{"compound": "α-cristobalite SiO2(101) with 4.9 single silanols per nm²", "system": "reaction O-InMe2* + MeOH → O-InMe(OMe)* + CH4 (co-reactant's ligand exchange; following O-H* + InMe3 → O-InMe2* + CH4; the grafted In is bonded to one O and one OH of the surface), 1.63 nm² cell", "method": "r²SCAN+rVV10", "highest occupied level of the slab (before the step, relative to vacuum) [eV]": -6.59, "lowest unoccupied level of the slab (before the step, relative to vacuum) [eV]": -1.40, "change in the cell's outward dipole (at the transition state, from the surface before the step) [e Å]": 0.22}